- antiperovskite MgCo3C, Pb dopant on a Mg site, 1/8 substitution: optPBE-vdW near-EF spin polarization -18.72 %, largest local spin magnetic moment μ_spin 0.340 Bohr magnetons